Calculated properties

YNbO4 [P2/c], at the lattice parameters of InNbO4 | G0W0+BSE | E_B of the lowest-lying direct exciton: 0.839 eV | BSE refractive index at 589 nm: 2.215
Ba2AuInO4 [P4/mmm] | HSE06+BSE | E_B of the lowest-lying direct exciton: 0.574 eV
K2H6GeO6 [R-3] | HSE06+BSE | E_B of the lowest-lying direct exciton: 1.075 eV | optical gap (lowest bright exciton): 5.325 eV | BSE refractive index at 589 nm: 1.670
LiGeNO [R3m] | HSE06+BSE | E_B of the lowest-lying direct exciton: 0.429 eV | optical gap (lowest bright exciton): 3.688 eV | BSE refractive index at 589 nm: 2.060
CsZnTlF4 [I4mm] | HSE06+BSE | E_B of the lowest-lying direct exciton: 1.149 eV | optical gap (lowest bright exciton): 4.624 eV | BSE refractive index at 589 nm: 1.783
KTaO3 [R-3] | HSE06+BSE | E_B of the lowest-lying direct exciton: 1.663 eV | optical gap (lowest bright exciton): 4.701 eV | BSE refractive index at 589 nm: 1.938 [experiment: KTaO3 (phase not stated): refractive index = 2.24 (2 to 77 K)]
RbBrF2 [P6_3/mmc] | HSE06+BSE | E_B of the lowest-lying direct exciton: 3.672 eV | optical gap (lowest bright exciton): 3.074 eV
ordered Sn0.5Si0.5O2 [C222_1] | HSE06+BSE | E_B of the lowest-lying direct exciton: 1.285 eV | optical gap (lowest bright exciton): 3.937 eV | BSE refractive index at 589 nm: 1.718